According to DFT-PBE, C1 P1 V8 (#123) (at p = 6 GPa) has a density of states within about 0.2 eV of the Fermi level of 1.245 states/eV per atom.

At the PET-OMAD-S (machine-learned potential) level, GaAl2N3 (P-3m1) (+2.4% biaxial strain in the (10-10) plane) shows an energy relative to the unstrained cell of 17.39 meV/atom and a mean in-plane stress, positive in tension of 12.64 GPa.

At the DFT (r2SCAN) level, Pd2Si (Fm-3m) shows a bulk modulus of 175 GPa.

According to PBE+D3(BJ), W2Mo2S3Se5 (Pm) (+2.4% biaxial strain in the (001) plane, other dimensions held) has a computed band gap of 0.69 eV.

According to DFT-PBEsol, Ge1 O8 Si1 Zr2 (#143) (uniaxial strain ∥ [11-20]: +1.5%) has a mean transverse strain of -0.445 %.

According to DFT (LDA), germanium disulphide (GeS<sub>2</sub>) (#154) has a hole mass (harmonic mean over directions) of 0.830 m_e.

At the vdW-DF level, Co5 Nb1 Ta2 Ti2 (#123) (+3% isotropic strain within the (110) plane) shows a volume of 14.4 Å³ per atom.

At the MACE-MPA-0 (machine-learned potential) level, In3 Pb2 Se2 (#166) (remark: doubtful: it relaxed to a cell whose proportions differ from the given one's by over 8%) shows an elastic constant C11 of 28.24 GPa, an elastic constant C12 of 30.01 GPa, an elastic constant C13 of 37.28 GPa, an elastic constant C33 of 60.46 GPa and an elastic constant C44 of 8.67 GPa.